Computed values

| Compound | Symmetry | System | Method | Remark | Result |
|---|---|---|---|---|---|
| Al(C₂H₅)₃_ads → Al(C₂H₅)₂_ads + C₂H₅_ads on the Al/Rh-terminated (110) face of RhAl (areal density of preadsorbed Rh = 15.8 nm⁻²) | - | supercell area of 1.01 nm² | r²SCAN+rVV10//rev-vdW-DF2 | the same calculation in rev-vdW-DF2 missed its lab check on clean surfaces' barriers | transition-state level on the energy profile, with the gas-phase reactant as zero -3.40 eV; ETS(covered) − ETS(clean), both relative to the gas phase -1.56 eV |
| atomic N adsorbed on Ir(100) | - | - | rev-vdW-DF2 | - | shortest interfacial N–Ir bond, adsorbate N to surface Ir 2.10 Å |
| grain-boundary diffusion of O along the (112̄1)[11̄00] symmetric tilt boundary of hcp Ti | - | - | RPBE | the same calculation in r2SCAN missed its lab check | activation energy for diffusion along [11̄00] (including any defect formation energy) 2.14 eV; activation energy for diffusion along [112̄6̄] (including any defect formation energy) 2.14 eV; minimum activation energy over directions, referenced to bulk diffusion 0.20 eV; Qgb − Qv + E_seg (minimum over directions, E_seg < 0 for segregation) 0.20 eV |
| amorphous In-Ga mixed oxide with a molar In-to-Ga ratio of 3:1 | - | O atom (bonded to 3 In and 1 Ga; 3.32 Å from the defect) at interstitial H (charge +1; as a hydroxyl; nearest metals In at 2.7 Å, In at 2.7 Å, In at 2.8 Å, Ga at 3.1 Å and In at 3.5 Å) | r2SCAN | not checked against measurements; a learned potential made the glass; without the cell's charged background, about 0.2 eV higher per unit of positive charge; with the core hole its sign may differ | ΔEB(O 1s, initial state) with respect to the pristine-film O average 0.21 eV; change in the atom's initial-state O 1s binding energy on introducing the defect -0.01 eV |
| 1 ML H(fcc)/Ru(0001) | - | C atom (in a molecule with no bond to the surface; bonded to 3 H and N; one of 6 alike) of intact adsorbed HfCp(NMe2)3, coverage 0.99 × 10¹⁴ cm⁻² | r²SCAN+rVV10 | at best metastable, as a reacted form is lower | shortest C-H bond distance 1.09 Å; longest C–H bond length 1.10 Å; d_C-N 1.45 Å; vertical position with respect to the top non-H surface atom prior to adsorption 3.8 Å |
| Al1 Ga3 P4 | P4̄3m, #215 | Nᵢ center, chemically ordered alloy | r²SCAN with HSE06 band edges | a lower state may be missing | minimum stable charge q_min -1 e |
| extra Mn atom in organosilicate glass (SiCOH) with CH₂ as a quarter of its bridges | - | charge state 0, averaged over the lowest-energy site in each cell | r2SCAN | not checked against measurements; the glass is a bond-switching model | insertion energy relative to bulk Mn 1.97 eV; solution energy relative to a free Mn atom -1.25 eV |
| C | Fd-3m | Mg on C's site next to interstitial H, charge 0, spin 1/2, about Cs symmetry, nucleus: C with 4 C at 1.50 to 1.60 Å and 1 Mg at 2.01 Å, 1.53 Å from the atom with the most spin, mean of 2 alike | HSE06 | - | smallest-magnitude principal component of the carbon-13 HFC tensor -7.23 MHz; A(¹³C) principal value (second largest in magnitude) -11.1 MHz; largest-magnitude principal value of the ¹³C hyperfine tensor -12.0 MHz; core-polarization contribution to the ¹³C isotropic hyperfine coupling constant 0.27 MHz |
| Mo(PF₃)₆* → Mo(PF₃)₅* + PF₃* on the Si-terminated (101̄1) surface of hexagonal MoSi₂ | - | - | harmonic transition-state theory on r²SCAN+rVV10//rev-vdW-DF2 | the same calculation in rev-vdW-DF2 missed its lab check on barriers | log10 of the reaction probability per gas-surface collision at 300 °C -12.2 |
| Mo interstitial in a-WO₃ | - | q = +6, cell-to-cell mean | r2SCAN | a learned potential made the glass; a saddle is unconfirmed | Bader charge of Mo at the migration saddle point 2.70 e; total magnetic moment at the transition state of migration 0.0 μ_B; closest-atom distance from Mo in the transition-state configuration for migration 1.67 Å; strain energy of the glass at the transition state of migration 15.13 eV |
| gallium nitride | - | (Fᵢ–Li(Ga)) defect complex, spin magnetic moments of 1 and 0 μB in charge states 0 and -1, respectively | DD-r²SCAN | the same atoms are lower as another defect; such values missed their lab check | photon energy of vertical emission on electron capture at charge 0, if radiative 1.56 eV; vertical photoionization energy for electron emission from charge state -1 3.09 eV; photon energy of vertical emission on hole capture at charge -1, if radiative 0.60 eV; vertical photoionisation energy for hole release from charge state 0 2.13 eV |
| tungsten | Im3̄m, #229 | [01̄1] step (for a miscut toward (100)) on the (211) surface, non-reconstructed (311) vicinal slab, 1 ML step height, 7.3 Å terrace width | RPBE on rescaled PBEsol geometries | such dipoles came out smaller than the few measured ones | electric dipole moment of one repeat length of step (positive for work function change ΔΦ < 0) 0.229 D |
| gas-phase dissociation Mn(EtCp)(OH)⁺ → Mn(EtCp) + OH⁺ | - | - | ωB97M-V//ωB97X-D3(BJ) | not checked against measurements | dissociation energy (T = 0 K) 9.84 eV |
| the aqueous cleavage of the Si-N bond of SiH(OH)2-NHSiH3 (a cluster model of silicon nitride) by HF2⁻ with NH4⁺ | - | 3 further explicit waters, etchant at 1 mol/L, its parts already together, associative path | ωB97M-V/SMD//B3LYP-D4 | this method missed its lab check | ΔE_elec of the product complex vs. separated reactants -83.1 kJ/mol |
| rutile titanium dioxide | P4₂/mnm, #136 | Hg(Ti) center, charge -1, spin 1/2, about Ci symmetry, nucleus: O with 2 Ti at 1.83 to 1.86 Å and 1 Hg at 2.31 Å, 2.31 Å from the atom with the most spin, mean of 2 alike | r²SCAN on HSE06 geometries | this charge is never the stable one; in a test radical the isotropic part was over 25% off the all-electron value | isotropic ¹⁷O HFCC -2.88 MHz; ¹⁷O anisotropic HFCC A_aniso (A∥ = A_iso + 2A_aniso) -5.65 MHz |
| reconstructed OH-terminated amorphous Al₂O₃ surface after OH-to-F exchange at 5.4 nm⁻² | - | recoil ejection of AlF from the surface, outward kick normal to the surface on all of AlF including shared ligands, 3 Al-O and 1 F-Al bonds to the surface, Al 2.24 Å below the highest atom, A = 1.11 nm², T = 0 K | HSE06 on r²SCAN geometries | not checked against measurements; a learned potential made the glass | energy required to fully detach neutral AlF without re-optimisation of either fragment 11.25 eV |
| buckled-dimer Si₀.₅Ge₀.₅(100)p(2×2) surface without adsorbates | - | Cl atom (bonded to Si of the surface) of reacted BCl3 (split into BCl2 (on Ge) and Cl (on Si)), coverage 0.82 × 10¹⁴ cm⁻² | r²SCAN ΔSCF on r²SCAN+rVV10 geometries | its lab check passed, but had no case like this; one random arrangement of the alloy; other products may be lower | Cl 2p3/2 core-level binding energy (CLBE, from the surface's pre-adsorption vacuum level, aligned to one measured peak) 203.89 eV |
| amorphous phase of In-Ga-Zn-O with 1:4:1 cation stoichiometry | - | O atom (bonded to 3 Ga; to 1 In and 2 Ga without the defect; 2.40 Å from the defect) at an O vacancy holding two H (charge 0; as two H on metals; the missing O was bonded to 1 In, 1 Ga and 1 Zn; nearest metals Ga at 1.7 Å, Zn at 2.1 Å, In at 2.3 Å, Ga at 3.3 Å and Ga at 3.7 Å) | r2SCAN | not checked against measurements; a learned potential made the glass; with the core hole its sign may differ | ΔEB(O 1s, initial state) with respect to the pristine-film O average 0.03 eV; change in the atom's initial-state O 1s binding energy on introducing the defect 0.18 eV |
| Ga₂O₃ in the amorphous state | - | Ga atom (with a share of the trapped electrons; neighbours O at 1.90, 1.92 and 1.93 Å; nearest metal Ga at 2.42 Å; 1.56 Å from the defect) at an O vacancy with one H 2.1 Å away (charge -1; as H on metal; the missing O was bonded to 3 Ga; the metals nearest to the vacant site are Ga at 1.4 Å, Ga at 1.6 Å, Ga at 2.2 Å, Ga at 3.2 Å and Ga at 3.6 Å) | r2SCAN | a learned potential made the glass; metals trap two of the electrons | increase in s-electron count within the atomic sphere relative to the same atom without the defect 0.11 |
| gaseous La(iPr-fmd) | - | name: (N,N'-diisopropylformamidinato)lanthanum | G0W0@ωB97X-D3(BJ)//ωB97X-D3(BJ) | not checked against measurements; a ground state's spin is unsure | binding energy of occupied level 1, counted from the highest, with levels of like energy grouped 4.7 eV; binding energy of occupied level 2, counted from the highest, with levels of like energy grouped 8.2 eV; binding energy of occupied level 3, counted from the highest, with levels of like energy grouped 10.2 eV; binding energy of occupied level 4, counted from the highest, with levels of like energy grouped 11.1 eV; binding energy of occupied level 5, counted from the highest, with levels of like energy grouped 11.8 eV; binding energy of occupied level 6, counted from the highest, with levels of like energy grouped 12.3 eV |
| gaseous Co(Me-amd)I | - | Me-amd: N,N'-dimethylacetamidinate | ωB97X-D3(BJ) | - | μ 6.53 D |
| molybdenum monocarbide | P6̄m2, #187 | decohesion between adjacent (101̄0) planes, structure type: WC, bulk layer spacing at the cut: 1.68 Å, terminations of the two faces: C/Mo | r2SCAN | - | rigid decohesion energy at an opening of 0.15 Å 0.281 J/m2; rigid decohesion energy at an opening of 0.3 Å 0.935 J/m2; rigid decohesion energy at an opening of 0.45 Å 1.763 J/m2; rigid decohesion energy at an opening of 0.53 Å 2.224 J/m2; rigid decohesion energy at an opening of 0.6 Å 2.629 J/m2; rigid decohesion energy at an opening of 0.8 Å 3.743 J/m2 |
| ditungsten carbide | P3̄1m, #162 | Sb(C) center, lowest-energy inequivalent site, rich limits bounded by the elemental phases or spontaneous vacancy formation, competing compounds not considered | r2SCAN | not checked against measurements | Sb impurity formation energy in the W-rich limit, referenced to bulk Sb 7.34 eV; Sb impurity formation energy in the C-rich limit, referenced to bulk Sb 7.43 eV |
| Q³ α-cristobalite SiO₂(101) surface (4.9 SiOH nm⁻²) | - | band of the Zr-Cl stretch of Cl bonded to Zr (one mode per cell) at the reacting site after the step Hf-O-H* + ZrCl4 → Hf-O-ZrCl3* + HCl (earlier: HfCl4 binds at O-H and loses Cl as HCl, then H2O replaces the grafted group's Cl with OH, releasing HCl (three times)), 1.6 nm² surface cell | rev-vdW-DF2 | the product may have lower forms | average length of the bonds undergoing the stretching vibration 2.433 Å |
| amorphous Ga-Zn mixed oxide with a molar Ga-to-Zn ratio of 1:1 | - | H atom (neighbours Ga at 1.54 Å (which has 3 O); nearest O at 2.87 and 2.88 Å) at an O vacancy holding two H (charge 0; as two H on metals; the missing O was bonded to 2 Ga and 1 Zn; nearest metals Ga at 1.7 Å, Ga at 2.9 Å, Ga at 3.1 Å, Zn at 3.6 Å and Ga at 3.7 Å) | HSE06 on r²SCAN geometries | such values missed their lab check, which had only other elements; a learned potential made the glass; includes a lasting rearrangement of the glass | ²H quadrupolar coupling constant (C_Q) 0.081 MHz; quadrupole asymmetry parameter η 0.04 |
| amorphous phase of In-Ga-Zn-O with 3:2:1 cation stoichiometry | - | O atom (bonded to 3 In and 1 Ga; 2.75 Å from the defect) at interstitial H (charge -1; as H on metal; nearest metals Ga at 1.6 Å, Ga at 2.9 Å, In at 3.0 Å, Zn at 3.5 Å and Ga at 3.5 Å) | HSE06 on r²SCAN geometries | such values missed their lab check; a learned potential made the glass; usually not the lowest form at this charge | ¹⁷O quadrupole coupling constant (C_Q) -2.22 MHz |
| initially clean (010) facet of α-phase MoO₃ with HF adsorbed to a surface density of 5.4 × 10¹⁴ molecules/cm² | - | removal of one surface atom as H2O(g), 1.29 nm² supercell | rev-vdW-DF2//r²SCAN+rVV10 | not checked against measurements; a rebuilt layer, which a real surface needn't reach; an upper bound; the slab may be too thin | E_removal (easiest site found, any ligands from the surface) 0.86 eV |
| Al on Ga's site with added F near the interface of amorphous HfO2 on amorphous InGaZnO4 | - | 1.0 Å into the amorphous InGaZnO4 from interface 1 | HISS | one site in one model; the passivant doesn't stay bonded at the defect; includes a wider rearrangement of the stack; not checked against measurements | reaction energy of passivation with F₂ as the atomic reservoir, EF at midgap of amorphous InGaZnO₄ (negative if exothermic) -2.64 eV; passivation energy relative to HF less 1/2 H₂, EF at midgap of amorphous InGaZnO₄ (negative if exothermic) 0.41 eV |
| bare Ta(110) surface | - | ordered monolayer of the thiol C18H38S (R-SH → RS* + ½ H2, R = octadecyl), areal density 4.35 nm⁻², 1-molecule supercell | r²SCAN+rVV10 on rev-vdW-DF2 geometries | this kind of calculation missed its lab check; such changes were mostly too negative | work function change upon coating -2.59 eV |
| clean Pd(111) surface | - | Ru atom (bonded to 4 O) of intact adsorbed RuO4, coverage 0.95 × 10¹⁴ cm⁻² | PBEsol ΔSCF on r²SCAN+rVV10 geometries | its lab check passed, but had no case like this; its calibration, in a metal, may not carry over; less sure for a transition metal in a compound | Ru 3d5/2 core-level binding energy (CLBE, Fermi-level reference, aligned to one measured peak) 282.76 eV |
| bare Cu(111) | - | surface Cu atom (bonded to 9 Cu, and to Zn of the adsorbate; level with the adsorbate-free surface's top heavy atom; one of 3 alike) beside the adsorbed product of the step ZnEt* → Zn* + Et* (earlier: ZnEt2 dissociates at its bond to Et), coverage 1.14 per nm² | r²SCAN ΔSCF on r²SCAN+rVV10 geometries | its lab check passed, but had no case like this; the product may have lower forms | Cu 2p3/2 core-level binding energy (CLBE, Fermi-level reference, aligned to one measured peak) 932.83 eV; Cu 2p3/2 binding energy shift relative to the substrate peak 0.03 eV; Cu 2p3/2 XPS shift due to initial-state effects, measured from the substrate's own peak -0.02 eV; ΔBE_final(Cu 2p3/2) vs. substrate peak 0.05 eV |
| amorphous In-Zn mixed oxide with a molar In-to-Zn ratio of 5:1 | - | O atom (of a hydroxyl; neighbours Zn at 2.09 Å (which has 4 O), In at 2.19 Å (5 O), In at 2.28 Å (5 O); H at 1.016 Å; 1.02 Å from the defect) at interstitial H (charge -1; as a hydroxyl; nearest metals Zn at 2.5 Å, In at 2.7 Å, In at 2.9 Å, In at 2.9 Å and In at 3.1 Å) | r²SCAN ΔSCF | a learned potential made the glass; it may ionize in a larger cell; metals trap two of the electrons, and in HSE06 such forms are almost never as stable as charge +1; includes a lasting rearrangement of the glass; without the cell's charged background, about 0.2 eV higher per unit of positive charge | O 1s core-level binding energy shift relative to the O average in the defect-free film 1.00 eV |